bare Mo(110) surface, reaction Mo(PhEt)2 → Mo(PhEt)* + PhEt* (Mo(PhEt)2 = bis(ethylbenzene)molybdenum) at a full inhibitor layer of butylphosphonic acid (bound by BuPO3H2 → PC4H10O3* + ½ H2; 5.9 per nm²), cell footprint 1.54 nm², gas pressure set to 10 Pa by transition-state theory on r2SCAN+rVV10 (remark: not checked against measurements; a structure isn't fully relaxed; a surface atom is drawn up, over an unknown barrier; from a constrained structure, not a true saddle; its electronic state is in doubt; the final products' energy is unknown; with estimated vibrations) -> log10 of the net rate per site in s⁻¹ at 150 °C, for this reaction in the absence of competing ones -100.9, log10 of the net rate per site in s⁻¹ at 250 °C, for this reaction in the absence of competing ones -81.8, log10 of the net rate per site in s⁻¹ at 350 °C, for this reaction in the absence of competing ones -68.8
clean (100) surface of TiN, reaction Ru(PhEt)(Et-chd) → Ru(PhEt)* + Et-chd* (Ru(PhEt)(Et-chd) = (1-ethyl-1,4-cyclohexadiene)(ethylbenzene)ruthenium) at a full inhibitor layer of 3-hexyne (bound by hexyne → C6H9* + ½ H2; 2.8 per nm²), cell footprint 1.78 nm², gas pressure set to 10 Pa by transition-state theory on optB88-vdW//r2SCAN+rVV10 (remark: not checked against measurements; from a constrained structure, not a true saddle; with estimated vibrations) -> Arrhenius activation energy at 250 °C, relative to the adsorbed state 4.21 eV, lg(k/s⁻¹) for the reaction starting from the adsorbed state, 250 °C -26.6, log10 of the reaction probability per impingement at T = 250 °C -36.6
the reaction CH3N* → CH2N* + H* on Si-terminated CoSi2(111) by harmonic transition-state theory on optB88-vdW//rev-vdW-DF2 (remark: the same calculation in rev-vdW-DF2 missed its lab check on barriers) -> log10(k1/s⁻¹), forward step, T = 200 °C 5.9, log10(k1/s⁻¹), forward step, T = 300 °C 7.0, log10(k1/s⁻¹), forward step, T = 400 °C 7.7, 300 °C reverse rate constant per site at unit coverages, log10(k/s⁻¹) 5.6
HCl + Ti(OH)3(OTiF3) → TiF3Cl + Ti(OH)4 (in water), solutes in molecular (undissociated) form, 1 M in pure water, implicit solvation only by r2SCAN-D4/SMD//B3LYP-D4 (remark: checked against only a few measurements) -> change in Gibbs energy on reaction at 25 °C 10.8 kJ/mol
zincblende GaAs (F-43m), gallium vacancy complexed with nitrogen incorporated on the arsenic sublattice (V_Ga–N_As), charge -1, spin 1, about Cs symmetry, nucleus: As with 3 Ga at 2.44 to 2.47 Å, 3.61 Å from the atom with the most spin by r2SCAN on HSE06 geometries (remark: the isotropic part lacks core polarization; in a test radical the isotropic part was over 25% off the all-electron value) -> A_iso(⁷⁵As) 225 MHz, b(⁷⁵As) (anisotropic hf term, A∥ = a + 2b) 37.0 MHz
bare a-InGaZnO4, Ta atom (in C8H24N4Ta; bonded to 4 N, and to O of the surface) of the adsorbed product of the step Ta(NMe2)5 → Ta(NMe2)4* + NMe2*, at a coverage of 0.86/nm² by HSE06 ΔSCF on r2SCAN+rVV10 geometries (remark: its lab check passed, but had no case like this; one small patch, and a learned potential made the glass; its calibration, in a metal, may not carry over; the product may have lower forms; less sure for a transition metal in a compound) -> EB(Ta 4f7/2) (adsorbate-free surface E_vac = 0, calibrated to one experimental line) 30.80 eV
alpha-SnO (P4/nmm), iron incorporated on the tin sublattice (Fe_Sn) by DD-RSH-CAM -> minimum Fe–O interatomic distance in charge state 0 2.02 angstrom, off-center displacement of Fe (charge state 0) 0.58 angstrom
single Cu adatom on Cu(111) with the in-plane lattice compressed by 3% in both directions by transition-state theory on RPBE with r2SCAN+rVV10's prefactor (remark: not checked against measurements; only a scale, as the barrier is under 3 kT) -> hopping rate per path in the easiest direction at 25 °C 4.4e+11 s⁻¹, hopping rate per path in the easiest direction at 100 °C 5.9e+11 s⁻¹, hopping rate per path in the easiest direction at 250 °C 8.3e+11 s⁻¹, hopping rate per path in the easiest direction at 400 °C 1e+12 s⁻¹
monoclinic ZrO2 (P21/c), interstitial F, with the pure elements as reservoirs by rev-vdW-DF2 with HSE06 band edges (remark: a lower state may be missing; not checked against measurements) -> formation energy (EF = Eg/2) -1.56 eV, favoured charge state with the Fermi energy at the middle of the band gap -1 e
single Rh atom on suspended pristine graphene, 2% biaxial tension applied, where the adatom comes to rest by r2SCAN+rVV10 (remark: this method missed its lab check) -> absolute out-of-plane displacement from the sheet mid-plane 1.76 angstrom
H-terminated Si0.75Ge0.25(001)-(2×1), pseudomorphically strained to Si (−1.0%), reaction H* + H* → H2(g) (recombinative desorption) at the two atoms of one dimer (Si-H and Si-H), 2.36 nm² surface cell by r2SCAN+rVV10 (remark: this method missed its lab check on barriers; one random arrangement of the alloy) -> E_act 2.68 eV, activation energy of the reverse reaction starting from the adsorbed products 0.54 eV
amorphous GaZnO_x (Ga/Zn = 1/1), O atom (bonded to 2 Ga and 1 Zn; 2.40 Å from the defect) at interstitial H (charge -1; as H on metal; nearest metals Zn at 1.6 Å, Zn at 1.9 Å, Ga at 2.2 Å, Ga at 3.0 Å and Ga at 3.1 Å) by HSE06 on r2SCAN geometries (remark: such values missed their lab check; a learned potential made the glass; usually not the lowest form at this charge) -> ¹⁷O NMR quadrupolar coupling parameter C_Q 4.78 MHz
gas-phase dissociation RhCp(CO)(NMe3)⁺ → Rh(CO)(NMe3)⁺ + Cp by ωB97M-V//ωB97X-D3(BJ) (remark: not checked against measurements; a ground state's spin is unsure) -> ΔE of dissociation at 0 K 3.44 eV
splitting of chemisorbed CH2C(C)CH2 into adsorbed CH2C(C)CH and a hydrogen adatom on Si-terminated MoSi2(112) with the tetragonal structure by RPBE//rev-vdW-DF2 (remark: the surface itself rearranges) -> ETS − EIS, with the adsorbed reactant as initial state 1.52 eV
diffusion of the Ni self-interstitial along the Σ7 (321)[-111] symmetric tilt grain boundary in CsCl-type NiAl by RPBE (remark: not checked against measurements) -> defect formation energy at the boundary minus that of the same defect in bulk NiAl -2.96 eV
Rh (Fm-3m), vacancy-trapped phosphorus by PBEsol on rescaled r2SCAN geometries (remark: not checked against measurements; it has a very soft mode at the vacancy, so its vibrations are rough) -> base-10 logarithm of the number of vacancies per host atom needed to bind half of the phosphorus atoms at 100 °C -50.6, base-10 logarithm of the number of vacancies per host atom needed to bind half of the phosphorus atoms at 400 °C -29.3, base-10 logarithm of the number of vacancies per host atom needed to bind half of the phosphorus atoms at 800 °C -19.4
gaseous VH4, name: vanadium tetrahydride by ωB97M-V//ωB97X-D3(BJ) -> change in cation energy upon geometry optimization from the neutral structure (cation rearranges) -3.21 eV, energy change of the anion on relaxation from the neutral geometry -0.26 eV
fluorosilicate glass (SiOF) with 7 atomic percent fluorine (model composition Si36F8O68), reaction Si-F + NH3 → Si-NH2 + HF of one molecule with one Si-F bond, at one 1.58 Å bond picked for a low transition state, with the attacked Si bonded to F at 1.58, O at 1.60, O at 1.61 and O at 1.62 Å, and the leaving F to Si at 1.58 Å, the 2nd of 2 such by r2SCAN+rVV10 (remark: the glass is a bond-switching model) -> zero-point vibrational energy correction for the pre-reactive complex with respect to the separated molecule and glass 0.15 eV, change in zero-point energy on reaction, from the free gas and the empty glass to the reacted glass and the free by-product -0.05 eV
alpha-quartz SiO2 (P3221), Pb on Si's site by r2SCAN with HSE06 band edges -> no-phonon line energy for hole trapping by the defect in charge state -1 4.64 eV, relaxation energy E_rel (hole capture, initial charge -1) 1.22 eV, mean phonon energy of the q → q + 1 hole-capture transition with q = -1 82 meV, Huang–Rhys factor (lower bound) for hole capture in the -1 charge state 14.9, crossing-point barrier for nonradiative multiphonon hole capture by the center in charge state -1 2.39 eV, photoluminescence linewidth at 300 K for recombination of a valence-band hole with the defect in charge state -1 0.78 eV
non-crystalline In–Ga–Zn oxide with [In]:[Ga]:[Zn] = 2:1:1, O atom (bonded to 2 In and 1 Ga; 2.81 Å from the defect) at interstitial H (charge +1; as a hydroxyl; nearest metals Zn at 2.5 Å, In at 2.5 Å, In at 2.6 Å, Ga at 2.7 Å and In at 3.1 Å) by LAK on r2SCAN geometries (remark: such values missed their lab check; a learned potential made the glass) -> ¹⁷O NMR quadrupolar coupling parameter C_Q 5.42 MHz
gas-phase dissociation TaCl5(C2H4)⁺ (rearranged) → TaCl5⁺ + C2H4 by ωB97M-V//ωB97X-D3(BJ) (remark: not checked against measurements) -> ΔE of dissociation at 0 K 1.25 eV
RuAl (Pm-3m), vacancy-assisted iron migration, substituting for Al, as a complex with a vacant Al site by DFT-r2SCAN (remark: not checked against measurements; activation energies built on it missed their lab check) -> migration energy for three-dimensional diffusion 3.96 eV, energy of the highest solute–vacancy exchange transition state above the lowest-energy solute–vacancy pair 3.96 eV
Ni2Si (Pnma), C migration by the interstitial mechanism, at the highest saddle for diffusion along [010], C next to 3 Si and 4 Ni by DFT-r2SCAN (remark: rough, from a coarse k-mesh) -> Ω_rel 7.8 Å3
appearance of N⁺ from gas-phase NS under electron impact (co-products: S + 2 e⁻) by CCSD(T)//ωB97X-D3(BJ) (remark: not checked against measurements) -> thermodynamic energy threshold E_thr at 0 K 19.21 eV
an O vacancy near the interface of SiO2 on the polar faces of 4H-SiC, 5.0 Å into the amorphous SiO2 from interface 1, the Si face, (0001), of 4H-SiC against SiO2, at a site bonded to 2 Si, Fermi level at the VBM of 4H-SiC, against O2 molecules by HISS (remark: one site in one model; not checked against measurements) -> ΔEf, charge state +2 5.71 eV, ΔEf, charge state +1 6.74 eV, ΔEf, charge state 0 6.49 eV
HfO2 (Pca21), tantalum incorporated on the hafnium sublattice (Ta_Hf) by DFT-HSE06 (remark: a further charge may be stable; this method missed its lab check) -> maximum stable charge state 1 e, lowest thermodynamically stable charge state -5 e
bromine-passivated Ge(100)-2×1 surface with one bromine atom on each dimer atom, etch step (*Ge)2(*GeBr)GeBr + HBr(g) → (*Ge)(*GeBr)GeBr2 + *GeH (HBr breaking the Ge-Ge back bond), 1.28 nm² surface cell by r2SCAN+rVV10 -> change in outward dipole moment per cell from the initial surface to the transition state -0.03 e Å, Hirshfeld atomic charge q(Br) of the reacting atom at the TS -0.14 e, Hirshfeld atomic charge q(H) of the reacting atom at the TS -0.04 e, outward dipole moment of the cell with the products adsorbed, relative to the unreacted surface -0.02 e Å
Si (Fd-3m), ordered alloy with Ti substituting for 1 of 16 Si atoms, neutral Si15Ti supercell, space group F-43m, uniaxial tension along [111], all other stress components relaxed by DFT-r2SCAN -> transverse strain perpendicular to the loading direction and to [1-10] at 1% tensile strain -0.2 %, transverse strain perpendicular to the loading direction and to [1-10] at 2.5% tensile strain -0.6 %, transverse strain perpendicular to the loading direction and to [1-10] at 5% tensile strain -1.1 %, transverse strain perpendicular to the loading direction and to [1-10] at 7.5% tensile strain -1.6 %, transverse strain perpendicular to the loading direction and to [1-10] at 10% tensile strain -2.1 %, transverse strain perpendicular to the loading direction and to [1-10] at 12.5% tensile strain -2.5 %
the gas-phase reaction SiPh(OMe)3 + NH3 → SiPh(NH2)(OMe)2 + MeOH by ωB97M(2)//PBE0-D3(BJ) (remark: not checked against measurements; the barrier from the reactants' complex may be much higher) -> enthalpy of activation, ΔH‡, at T = 298 K for a single step, with separated reactants as the zero of enthalpy 122.4 kJ/mol
beta-Si3N4 (P63/m), S on N's site, charge -2, spin 1/2, on the N site with 3 Si at a mean 1.74 Å, about C1 symmetry, nucleus: Si with 3 N at 1.79 to 1.80 Å and 1 S at 2.21 Å, with the most spin by r2SCAN on HSE06 geometries (remark: this charge is never the stable one; the isotropic part lacks core polarization) -> ²⁹Si isotropic hyperfine coupling constant -457 MHz, anisotropic ²⁹Si hyperfine constant b (A∥ = a + 2b) -33.9 MHz
clean Cu(111) surface versus an a-SiO2 surface with 4.1 OH groups per nm², initial uptake of MoCl5 after the inhibitor butylphosphonic acid (100 Pa; a layer with a one-molecule gap in each cell wherever it stays), partial pressure of the precursor: 10 Pa by transition-state theory on rev-vdW-DF2//r2SCAN+rVV10 (no better than guessing on published processes) (remark: this method missed its lab check on sticking probabilities; first steps on ideal surfaces, not a film's selectivity; one patch of a glass that a learned potential made; the limits are for a further step that takes 1 s or no time; the slab has a lower form; this approach missed its lab check on selectivity; uptake on Cu(111) is rough) -> log10 uptake-rate ratio, Cu(111) over SiO2, at 250 °C (lower bound) -11.5, log10 uptake-rate ratio, Cu(111) over SiO2, at 400 °C (lower bound) -12.5, log10(uptake rate on Cu(111) / uptake rate on SiO2) at 250 °C, upper limit -8.8, log10(uptake rate on Cu(111) / uptake rate on SiO2) at 400 °C, upper limit -7.5
the gas-phase dissociative electron attachment e⁻ + ZnEt(CF3) → Zn(CF3) + C2H5⁻ by r2SCAN-D4//ωB97X-D3(BJ) (remark: not checked against measurements) -> thermodynamic energy threshold E_thr at 0 K 3.08 eV